adsorbate-free β-Si3N4(0001), surface Si atom (bonded to 3 N, and to C of the adsorbate; 0.3 Å below the adsorbate-free surface's top heavy atom) beside reacted Mo(CO)6 (split into C5MoO5 (on N and Si) and CO (on N and Si)), coverage = 0.67/nm2 by HSE06 ΔSCF on r2SCAN+rVV10 geometries (remark: its lab check passed, but had no case like this; the surface is metastable, as it has a lower form; other products may be lower) → Si 2p3/2 BE (vs. E_vac of the adsorbate-free surface, one-point calibration to experiment) 107.27 eV, Si 2p3/2 BE shift from the substrate signal 0.46 eV
HfB2 (hafnium diboride) in P6/mmm, AlB2-type, (0001)[1-100] shear, other stress components relaxed by RPBE → Cauchy shear stress τ under 1.4% shear deformation 3.48 GPa, Cauchy shear stress τ under 3.5% shear deformation 8.63 GPa, Cauchy shear stress τ under 7% shear deformation 16.8 GPa, Cauchy shear stress τ under 10.5% shear deformation 24.1 GPa, Cauchy shear stress τ under 14% shear deformation 30.2 GPa, Cauchy shear stress τ under 17.5% shear deformation 34.8 GPa
isolated slab with 8 metal-atom layers built from bulk P42/nmc HfO2 in the (112) orientation, orientation given for a 3.6 × 3.6 × 5.2 Å bulk cell, each surface carrying 2 adsorbed H2O per 36 Å² by r2SCAN on r2SCAN+rVV10 geometries (remark: the same calculation in r2SCAN+rVV10 missed its lab check; the bare film is only metastable; it may have no barrier to the lower form; only metastable) → ΔE_ads per H2O vs. the bare slab (exothermic if negative) -2.016 eV
TiSi2 in Fddd, randomly placed Ir atoms on Ti sites, 11.9 per 100 lattice sites, or 36% of the Ti sites by GGA-PBEsol (remark: a cell changed shape, which a film might not allow) → smallest nearest-neighbour separation between iridium atoms 2.87 angstrom, shortest Ir–Ti distance 2.88 angstrom, shortest Ir–Si distance 2.35 angstrom, smallest nearest-neighbour separation between titanium atoms 3.02 angstrom, shortest Ti–Si distance 2.48 angstrom, smallest nearest-neighbour separation between silicon atoms 2.36 angstrom
rutile GeO2 in P42/mnm, Pt on Ge's site by DD-RSH-CAM → zero-phonon energy for electron capture at a centre of charge +1 4.13 eV, Franck-Condon shift dFC for capture of an electron by a center of charge +1 0.83 eV, average vibrational quantum for electron capture by a centre of charge +1 93 meV, lower limit of the Huang-Rhys parameter for electron capture at q = +1 8.9, classical nonradiative multiphonon (NMP) barrier for electron capture in charge state +1 3.29 eV, luminescence peak if a centre of charge +1 captures an electron radiatively 3.30 eV
the reaction AlH(CH3)2* → AlH(CH3)* + CH3* on Al/Co-terminated CoAl(110) precovered with 17.6 Co per nm², 0.91 nm² cell by rev-vdW-DF2 (remark: this method missed its lab check on clean surfaces' barriers; a lower path, on which other bonds change too, may exist; no saddle, as the path falls straight to the products; a reactant or product has no intact minimum; further bonds break past the saddle) → top of the proposed energy profile, with the gas-phase reactant as the zero of energy -1.64 eV
IrCl(CO)3 adsorbed on the (110) face of IrAl terminated by both aluminum and iridium and already bearing 15.6 iridium adatoms per square nanometer, supercell area of 1.02 nm² by rev-vdW-DF2 (remark: it may split as it lands) → sum of net atomic Bader charges over the adsorbate -0.46 e, adsorption-induced work function change 0.52 eV, ω_max of the adsorbate (harmonic) 2018 cm^-1
reaction Ru(cymene)(chd)* → Ru(cymene)* + chd* on Ru(10-15) precovered with 5.9 NH per nm², 1.69 nm² cell, chd: 1,3-cyclohexadiene, cymene: p-cymene by harmonic transition-state theory on r2SCAN+rVV10//rev-vdW-DF2 (remark: the same calculation in rev-vdW-DF2 missed its lab check on clean surfaces' barriers; the layer rearranges into a higher form than its reference, and a lower one may exist; the search may have missed a lower arrangement of the layer; may be too fast, as any rise to the separated fragments isn't counted) → common logarithm of the reaction probability per surface collision from the gas phase at 300 °C, layer blocking not included 0.0
a-In–Ga–Zn–O with cation ratio In:Ga:Zn = 3:2:1, Ga atom (bonded to 4 O at 1.81 to 1.90 Å), no defects, quench #7 by r²SCAN (remark: such values missed their lab check; a learned potential made the glass; the sign means little, as η is near 1) → nuclear quadrupole coupling constant C_Q of ⁷¹Ga 13.3 MHz, asymmetry ηQ of the quadrupole coupling tensor 0.90
clean Ta(110), ordered monolayer of the amine C10H6F17N (R-NH2 → RNH2*, R = 1H,1H,2H,2H-perfluorodecyl) by r2SCAN+rVV10 on rev-vdW-DF2 geometries (remark: not checked against measurements; a small difference, which magnifies errors) → reaction energy ΔEr per molecule inserted into the monolayer (from 2.61 to 3.26 molecules/nm², negative if downhill) -1.6 eV, reaction energy ΔEr per molecule inserted into the monolayer (from 3.26 to 3.72 molecules/nm², negative if downhill) -2.0 eV
wurtzite GaN in P63mc, Be on Ga's site next to Sn on Ga's site, charge 0, atom: Be with 4 N at 1.79 to 1.86 Å, part of the defect by HSE06 ΔSCF on r2SCAN geometries (remark: such values missed their lab check, which had only other elements) → Be 1s XPS chemical shift vs. Be on the Ga site (q = -1) 0.46 eV
reaction Rh(CH2CHCHCH2)(Cp)* → Rh(Cp)* + CH2CHCHCH2* on Rh(111) precovered with 10.2 O per nm², supercell area of 1.57 nm² by RPBE//rev-vdW-DF2 (remark: an adsorbate's ring lies on the surface, and has nearly left its metal; DFT didn't follow the whole path; the reactant is unbound in this method, so this means little; the top lies below the separated reactants or products) → ETS − EIS, with the adsorbed reactant as initial state -0.42 eV
a shorted capacitor of polar (Pca21) ZrO2 (001) between Ti-ended TiN(111) electrodes, 8 cation planes thick, rock-salt TiN strained to fit the film, abrupt single-domain model, polarization counted from cubic fluorite, with 1 O removed for each outermost cation at its top interface, at the bottom electrode by spin-polarized r2SCAN+rVV10 on geometries relaxed without spin (remark: the same calculation in r2SCAN+rVV10 missed its lab check; a band edge is near the Fermi level in r2SCAN+rVV10, so carriers may spill into the film; electrons in the film probably pin an interface's barrier; includes any change in the interface's bonding) → electron barrier with polarization pointing away from the electrode minus that with it pointing toward the electrode 0.54 eV
α-quartz silicon dioxide, Hf_Si–Cu_i complex, charge 0, spin 1/2, about C1 symmetry, nucleus: O with 1 Si at 1.59 Å and 1 Hf at 1.93 Å, 4.04 Å from the atom with the most spin by HSE (remark: this charge is never the stable one) → smallest-magnitude principal value of the ¹⁷O hyperfine tensor -15.9 MHz, ¹⁷O HFC principal value Aii (second largest in magnitude) -16.1 MHz, ¹⁷O HFC principal value Aii (greatest in magnitude) -18.7 MHz, core contribution to the ¹⁷O Fermi contact term 0.04 MHz
HfZrO4 (HZO) in Pc, point defect Au_Hf, total spin moment of 1 μB in the 0 charge state and 0 μB in the -1 charge state by HISS (remark: the host also self-traps holes; such values missed their lab check) → Eem^vert (h⁺ capture, initial q = -1) 0.70 eV, E_opt (vertical), hole photoionization to the valence band from charge 0 3.19 eV
Be-doped Σ9 (114)[1-10] symmetric tilt grain boundary in bcc Mo, solute coverage of one atom per 0.84 nm² by r²SCAN (remark: only its sign was checked against measurements) → effect of solute on work of separation, per solute atom, Rice-Wang (positive = cohesion-enhancing, negative = embrittling), ground-state solute site on either fracture surface -0.30 eV, segregation-induced change in ideal work of fracture per unit area, solute at its most stable site on either fracture surface -0.06 J m⁻²
gas-phase ion-pair formation e⁻ + MoOCl(NEtMe) → MoOCl⁻ + NEtMe⁺ (rearranged) + e⁻ by CCSD(T)//ωB97X-D3(BJ) (remark: not checked against measurements; some of this molecule's thresholds have a large triples correction; a ground state's spin is unsure) → thermodynamic energy threshold E_thr at 0 K 7.15 eV
α-aluminum oxide in R-3c, Ga_Al–Mg_Al complex, +2 charge state, S = 3/2, symmetry close to C1 by PBEsol on HSE06 geometries → summed spin population Σρ(Al) -0.03 electrons, summed spin population Σρ(Ga) 0.00 electrons, summed spin population Σρ(Mg) 0.00 electrons, summed spin population Σρ(O) 3.03 electrons
first transition state for oxidising the In-As bond of the cluster In(OH)2(H2O)-AsH2 (modelling InAs) with H2O2 in water, 4 further explicit waters, etchant at 1 mol/L, multistep oxidation; at this point: As-O forms, O-O breaks and 2 H transfers by ωB97M-V/SMD//B3LYP-D4 (remark: probably too high, as this functional overestimates saddles with a long O-O bond) → bond order (Wiberg) of the In–As linkage to the departing fragment 0.83, partial charge on the central In from IAO population analysis 1.34 e, IAO charge on the leaving As 0.00 e
amorphous In-Ga-Zn oxide (In:Ga:Zn = 3:1:2), Ga atom (neighbours O at 1.85, 1.94, 1.97, 1.99 and 2.04 Å; nearest metal Ga at 2.84 Å; 4.25 Å from the defect) at an O vacancy with one H 3.6 Å away (charge 0; as H on metal; the missing O was bonded to 3 In and 1 Ga; the metals nearest to the vacant site are Zn at 1.7 Å, Ga at 1.8 Å, In at 2.5 Å, Zn at 2.9 Å and Zn at 3.5 Å) by HSE06 on r2SCAN geometries (remark: not checked against measurements; a learned potential made the glass; this method's Ga and In couplings were 30 to 70% too small in two measured radicals; the isotropic part lacks core polarization; this form is never the stable one in HSE06) → isotropic ⁶⁹Ga hyperfine interaction A_iso 45.7 MHz, ⁶⁹Ga principal hyperfine coupling (smallest in magnitude) 43.9 MHz, principal ⁶⁹Ga hyperfine coupling constant of intermediate magnitude 44.3 MHz, ⁶⁹Ga hyperfine principal value (largest in magnitude) 49.0 MHz
a single Nb adatom on Cu(111) by GGA-PBEsol (remark: the same calculation in r2SCAN+rVV10 missed its lab check on barriers) → Ea for hopping along the fast-diffusion direction 0.009 eV
α-AlF3(01-12) at the pentacoordinated surface site, ligand transfer F* + SiCl(CH3)3 → Cl* + SiF(CH3)3, which hands Cl to a top Al atom (originally bonded to 5 F), 1.92 nm² supercell by r2SCAN+rVV10 (remark: not checked against measurements; the ligand ends on another atom) → ΔE (most strongly bound state found → separated products) 1.83 eV
oxygen-vacancy–hydrogen complex near the interface of o-Hf0.5Zr0.5O2(100) grown on a-SiO2, 5.9 Å beyond interface 1, inside orthorhombic Hf0.5Zr0.5O2 by r²SCAN (remark: one site in one model; the passivant doesn't stay bonded at the defect; a nearby site is lower; a lower state of another sort isn't counted; its depth differs with its charge; the same calculation in HSE06 missed its lab check) → position of the +3/+1 level above the valence-band top of orthorhombic Hf0.5Zr0.5O2 1.60 eV
amorphous Ga-Zn-O with Ga:Zn = 1:2, O atom (of a hydroxyl; neighbours Zn at 2.04 Å (which has 4 O), Zn at 2.05 Å (4 O), Zn at 2.12 Å (4 O); H at 0.979 Å; 0.98 Å from the defect) at interstitial H (charge +1; as a hydroxyl; nearest metals Zn at 2.3 Å, Zn at 2.4 Å, Ga at 2.5 Å, Zn at 2.5 Å and Zn at 2.5 Å) by r²SCAN (remark: not checked against measurements; a learned potential made the glass; without the cell's charged background, about 0.2 eV higher per unit of positive charge; with the core hole its sign may differ) → initial-state O 1s core-level shift (CLS) from the mean O binding energy in the defect-free film 1.13 eV, change in the atom's initial-state O 1s binding energy on introducing the defect 1.86 eV